DFT results

We ran DD-r²SCAN on the point defect Hᵢ in wurtzite BeO (net spin 0 μB at charge +1 and 1 μB at charge 0, in a metastable form at charge 0) (remark: one charge is never the lowest (negative U); such values missed their lab check) and found that its vertical luminescence energy for conduction-band electron capture, initial defect charge +1 is 0.46 eV, its E_abs for electron photoemission to the conduction band from q = 0 (vertical) is 7.47 eV, its vertical emission energy for recombination of a valence band hole with the defect in charge state 0 is 4.24 eV and its vertical valence-band-to-defect transition energy, initial charge +1 is 11.25 eV.
We ran DD-r²SCAN on Nᵢ–Ti_Hf in monoclinic HfO₂ in P2₁/c, #14 (net spin 0 μB at charge +3 and 1 μB at charge +2, in a metastable form at charge +2) (remark: it has rearranged away from the named sites; the host also self-traps holes; such values missed their lab check) and found that its vertical emission energy for recombination of a valence band hole with the defect in charge state +2 is 2.43 eV and its vertical valence-band-to-defect transition energy, initial charge +3 is 4.65 eV.
When Fe on Ga's site next to Zn on Ga's site in wurtzite GaN in P63mc (net spin 4 μB at charge 0 and 5 μB at charge -1, in a metastable form at charge 0) is calculated with HISS (remark: such values missed their lab check), the vertical luminescence energy for conduction-band electron capture, initial defect charge 0 is 2.57 eV, the E_abs for electron photoemission to the conduction band from q = -1 (vertical) is 3.76 eV, the vertical emission energy for recombination of a valence band hole with the defect in charge state -1 is 0.30 eV and the vertical valence-band-to-defect transition energy, initial charge 0 is 1.49 eV.
When Si on Y's site in cubic Y2O3 in Ia-3 (on the Y site with 6 O neighbours at a mean 2.28 Å, net spin 1 μB at charge +2 and 0 μB at charge +1) is calculated with DD-r²SCAN (remark: the host also self-traps holes; such values missed their lab check), the vertical emission energy for recombination of a valence band hole with the defect in charge state +1 is 0.14 eV and the vertical valence-band-to-defect transition energy, initial charge +2 is 2.85 eV.
When the point defect V_Al in rhombohedral LaAlO₃ (net spin 1 μB at charge -2 and 0 μB at charge -3) is calculated with HSE (remark: one charge is never the lowest (negative U); such energies were too low in their lab check), the vertical luminescence energy for conduction-band electron capture, initial defect charge -2 is 3.13 eV, the E_abs for electron photoemission to the conduction band from q = -3 (vertical) is 5.40 eV, the vertical emission energy for recombination of a valence band hole with the defect in charge state -3 is 0.06 eV and the vertical valence-band-to-defect transition energy, initial charge -2 is 2.33 eV.
We ran HSE on V_N–Zn_Al in wurtzite AlN in P6₃mc, #186 (net spin 0 μB at charge +2 and 1 μB at charge +1) (remark: such energies were too low in their lab check) and found that its vertical luminescence energy for conduction-band electron capture, initial defect charge +2 is 2.98 eV, its E_abs for electron photoemission to the conduction band from q = +1 (vertical) is 5.34 eV, its vertical emission energy for recombination of a valence band hole with the defect in charge state +1 is 0.26 eV and its vertical valence-band-to-defect transition energy, initial charge +2 is 2.62 eV.
When the point defect Cr_Ti in tetragonal SrTiO₃ (net spin 0 μB at charge +2 and 1 μB at charge +1) is calculated with r²SCAN (remark: the same atoms are lower as another defect; depends on the cell's size; may include a distortion of the host itself; such energies were too low in their lab check), the vertical luminescence energy for conduction-band electron capture, initial defect charge +2 is 1.01 eV and the vertical valence-band-to-defect transition energy, initial charge +2 is 1.29 eV.
When the point defect Y_Zr in ordered Hf₀.₅Zr₀.₅O₂ in Pc, #7 (net spin 1 μB at charge 0 and 0 μB at charge -1) is calculated with HISS (remark: the same atoms are lower as another defect; such values missed their lab check), the vertical luminescence energy for conduction-band electron capture, initial defect charge 0 is 3.99 eV.
When W on In's site next to interstitial O in InGaZnO4 in P2/m (with its cations ordered, on the In site with 6 O neighbours at a mean 2.19 Å, net spin 0 μB at charge +3 and 1 μB at charge +2, in a metastable form at charge +2) is calculated with HISS (remark: one charge is never the lowest (negative U); such values missed their lab check), the vertical luminescence energy for conduction-band electron capture, initial defect charge +3 is 0.42 eV, the E_abs for electron photoemission to the conduction band from q = +2 (vertical) is 2.57 eV, the vertical emission energy for recombination of a valence band hole with the defect in charge state +2 is 1.48 eV and the vertical valence-band-to-defect transition energy, initial charge +3 is 3.62 eV.
When the point defect Li_C in diamond (C) (net spin 2 μB at charge -1 and 1 μB at charge -2) is calculated with r²SCAN (remark: such energies were too low in their lab check), the vertical luminescence energy for conduction-band electron capture, initial defect charge -1 is 1.35 eV, the E_abs for electron photoemission to the conduction band from q = -2 (vertical) is 1.67 eV, the vertical emission energy for recombination of a valence band hole with the defect in charge state -2 is 2.69 eV and the vertical valence-band-to-defect transition energy, initial charge -1 is 3.00 eV.
When Cᵢ–Zn_Si in diamond cubic Si (net spin 0 μB at charge 0 and 1 μB at charge -1, in a metastable form at charge 0) is calculated with HISS (remark: the same atoms are lower as another defect; such values missed their lab check), the vertical luminescence energy for conduction-band electron capture, initial defect charge 0 is 0.72 eV, the E_abs for electron photoemission to the conduction band from q = -1 (vertical) is 0.87 eV, the vertical emission energy for recombination of a valence band hole with the defect in charge state -1 is 0.55 eV and the vertical valence-band-to-defect transition energy, initial charge 0 is 0.71 eV.
We ran HISS on the point defect Mg_Ge in α-quartz GeO₂ (net spin 1 μB at charge -1 and 0 μB at charge -2) (remark: such values missed their lab check) and found that its vertical luminescence energy for conduction-band electron capture, initial defect charge -1 is 1.82 eV, its E_abs for electron photoemission to the conduction band from q = -2 (vertical) is 4.63 eV, its vertical emission energy for recombination of a valence band hole with the defect in charge state -2 is 2.28 eV and its vertical valence-band-to-defect transition energy, initial charge -1 is 5.10 eV.
When C on Al's site in alpha-Al2O3 in R-3c (net spin 0 μB at charge -1 and 1 μB at charge -2, in a metastable form at charge -1) is calculated with HSE (remark: it has rearranged away from the named sites; one charge is never the lowest (negative U); such energies were too low in their lab check), the vertical luminescence energy for conduction-band electron capture, initial defect charge -1 is 0.30 eV, the E_abs for electron photoemission to the conduction band from q = -2 (vertical) is 5.14 eV, the vertical emission energy for recombination of a valence band hole with the defect in charge state -2 is 2.98 eV and the vertical valence-band-to-defect transition energy, initial charge -1 is 7.82 eV.
When the point defect Mo_Ga in beta-Ga₂O₃ (on the Ga site with 6 O neighbours at a mean 2.00 Å, net spin 2 μB at charge +1 and 3 μB at charge 0) is calculated with HISS (remark: the host also self-traps holes; such values missed their lab check), the vertical emission energy for recombination of a valence band hole with the defect in charge state 0 is 2.51 eV and the vertical valence-band-to-defect transition energy, initial charge +1 is 4.67 eV.
We ran HISS on the point defect Cl_O in cuprite Cu₂O (net spin 1 μB at charge 0 and 0 μB at charge -1, in a metastable form at charge 0) (remark: it has rearranged away from the named sites; one charge is never the lowest (negative U); such values missed their lab check) and found that its vertical luminescence energy for conduction-band electron capture, initial defect charge 0 is 1.60 eV, its E_abs for electron photoemission to the conduction band from q = -1 (vertical) is 2.33 eV, its vertical emission energy for recombination of a valence band hole with the defect in charge state -1 is 0.53 eV and its vertical valence-band-to-defect transition energy, initial charge 0 is 1.26 eV.
We ran r²SCAN on N_Ge–C_Ge in diamond-cubic Ge in Fd-3m, #227 (net spin 1 μB at charge -2 and 0 μB at charge -3) (remark: it has rearranged away from the named sites; one charge is never the lowest (negative U); depends on the cell's size; one charge would lose its carrier to a band; such energies were too low in their lab check) and found that its vertical emission energy for recombination of a valence band hole with the defect in charge state -3 is 0.43 eV.